Simulation summary

When RbCoInCl6 (C2) is calculated with r²SCAN+U+rVV10, the electron effective mass along b is 4.7 m₀ and the m_e* along a is 5.8 m₀.
We ran r²SCAN+rVV10 on Y6IrTe5 (C2/m) and found that its magnetic polarization J is 0.031 T and its spin polarization ratio at the Fermi level is -65 %.